| compound | space group | theory | remark | result |
|---|---|---|---|---|
| monoclinic Ge<sub>2</sub>PtSe<sub>2</sub>Te<sub>2</sub> | C2/m, #12 | r2SCAN+rVV10 | - | modulus of elasticity in shear 25.0 GPa; Young's modulus 61.1 GPa; Poisson ratio (ν) 0.22; density ρ 7.06 g/cm3; B 27.5 GPa; elastic anisotropy (universal index) 2.7 |
| tetragonal B<sub>2</sub>LaN<sub>2</sub>Ni<sub>2</sub>Y | P4mm, #99 | r²SCAN | - | ρλ along the worst axis 12.9 ×10⁻¹⁶ Ω m² |
| tetragonal GePd<sub>5</sub>Zr | P4/mmm, #123 | HSE | - | calculated electronic band gap 0.00 eV |
| Ag3Zn2Al | P4/mmm | r²SCAN | - | CIE L* 84; CIELAB red-green coordinate a* -1; colour coordinate b* -3; C* value in CIELAB color space 3 |
| orthorhombic AlIn<sub>5</sub>Mg<sub>6</sub> | Immm, #71 | r²SCAN | - | In 5s contribution to N(E<sub>F</sub>) in states per eV per In atom 0.090; In 5p contribution to N(E<sub>F</sub>) in states per eV per In atom 0.42; Al 3p contribution to N(E<sub>F</sub>) in states per eV per Al atom 0.42 |
| Zr3Fe4Ge4 | Immm | r²SCAN | - | formation enthalpy -0.48 eV per atom |
| trigonal Ge<sub>4</sub>K<sub>2</sub>O<sub>7</sub> | P-3m1, #164 | r²SCAN | - | mean Bader basin volume V<sub>Bader</sub> of K 18.9 Å^3; mean Bader basin volume V<sub>Bader</sub> of Ge 15.2 Å^3; mean Bader basin volume V<sub>Bader</sub> of O 16.0 Å^3 |
| hexagonal InRhU | P-62m, #189 | r²SCAN | - | maximum spin moment within an atomic sphere 2.27 μ_B |
| hexagonal P<sub>7</sub>Ru<sub>12</sub>Sr<sub>2</sub> | P-6, #174 | r²SCAN | - | mean Bader basin volume V<sub>Bader</sub> of Sr 15.3 Å^3; mean Bader basin volume V<sub>Bader</sub> of Ru 15.0 Å^3; mean Bader basin volume V<sub>Bader</sub> of P 13.6 Å^3 |
| orthorhombic GaMo<sub>2</sub>Ti | Ama2, #40 | r²SCAN | metallic, and in good metals electrons carry most of the heat | K/G 2.40; speed of longitudinal sound waves 6.04 km/s; transverse sound velocity 3.12 km/s; Debye velocity 3.50 km/s; Debye temperature 420 K; κ<sub>min</sub> 1.1 W/mK |
| orthorhombic BrI | Cmcm, #63 | r2SCAN+rVV10 shifted to the HSE06 gap | - | index of refraction for a-polarized light (589 nm) 1.89; n<sub>b</sub>(589 nm) 2.89; refractive index n in the crystallographic c direction at λ = 589 nm 3.67 |
| orthorhombic InLa<sub>2</sub>Zn<sub>3</sub> | Fmmm, #69 | r²SCAN | - | ⟨q<sub>Bader</sub>⟩(La) 1.39 e; ⟨q<sub>Bader</sub>⟩(Zn) -0.61 e; ⟨q<sub>Bader</sub>⟩(In) -0.95 e |
| NaSbBr2F4 | P42/m | r²SCAN | - | distance to the convex hull 25 meV/atom; cohesive energy E<sub>c</sub> 3.29 eV per atom; density ρ 3.66 g/cm3; ΔE<sub>f</sub> with SOC -2.062 eV per atom |
| cubic He | Fm-3m, #225 | r2SCAN+rVV10 | - | formation enthalpy 0.00 eV per atom |
| hexagonal PPtY | P6<sub>3</sub>/mmc, #194 | r²SCAN | - | principal component of the electric field gradient at the phosphorus site -3.68 ×10²¹ V/m²; asymmetry parameter of the electric field gradient at P 0.00 |
| cubic HgNa<sub>2</sub>Pb | F-43m, #216 | HSE | - | calculated electronic band gap E<sub>g</sub> with SOC included 0.00 eV |